{"formula": "InGaZnO4 with an amorphous structure", "case": "Zn atom (bonded to 4 O; 3.96 Å from the defect) at an O vacancy (charge +2; the missing O was bonded to 1 In and 2 Zn; nearest metals In at 2.2 Å, Zn at 2.4 Å, Zn at 2.5 Å, Ga at 2.7 Å and Ga at 2.8 Å)", "xc": "HSE06 on r²SCAN geometries", "remark": "such values missed their lab check; a learned potential made the glass", "⁶⁷Zn quadrupolar coupling constant C_Q [MHz]": 20.8}